Calculated properties

Q: What does r2SCAN+rVV10 give for a surface Ni atom (bonded to H, 6 Al and 4 Ni, and to Si of the adsorbate; level with the adsorbate-free surface's top heavy atom; one of 2 alike) beside intact adsorbed SiH3(NEt2) on pristine NiAl (110) facet (coverage 1.08 per nm²)?
A: The internuclear distance of the nickel-hydrogen bond is 1.53 Å, the shortest Ni–Al bond is 2.50 Å, the d_max(Ni–Al) is 2.63 Å, the shortest Ni–Ni bond length is 2.84 Å, the largest bonded Ni–Ni distance is 2.92 Å and the surface–adsorbate Ni–Si bond length is 2.26 Å.